Computed values

PBEsol predicts that monoclinic KNa3SiCN4 in Cm, No. 8 (remark: doubtful) has a hole mass (harmonic mean over directions) of 4.275 m_e.
r²SCAN+D4 predicts that monoclinic Al4Se3S3 in Cm, No. 8 (remark: doubtful) has a hole mass (harmonic mean over directions) of 0.678 m_e.
r²SCAN+D3(BJ) predicts that cubic Sr2ScSbO6 in Fm-3m, No. 225 has a hole mass (harmonic mean over directions) of 1.164 m_e and a highest zone-centre vibration of the computed cell of 836.1 cm⁻¹.
r2SCAN predicts that rhombohedral MnHfF6 in R-3, No. 148 (remark: doubtful) has a hole mass (harmonic mean over directions) of 1.910 m_e.